Calculated properties

Crystal & Symmetry & Functional & Mean distance from Pd to its 10 nearest neighbours [Å] \\
\hline
Co2Pd2Si3Ge & Pm, monoclinic & DFT-PBE & 2.621 \\